## Pd₂InAl [Fm3̄m]
DFT-r2SCAN results
B_0: 152 GPa